Crystal  System  Method  Li-O bond length to the leaving ligand in the reactant [Å]  Li-N bond length to the leaving ligand in the reactant [Å]  Total WMBO to the leaving ligand  Q_Bader(L), L = leaving ligand, reactant geometry [e]  Vertical bond dissociation energy, electronic energy only [kJ/mol]
the gas-phase reaction Li(dmamp) → Li + dmamp  dmamp: 1-dimethylamino-2-methyl-2-propoxo  PBE0-D3(BJ)  1.688  2.018  0.29  -0.90  430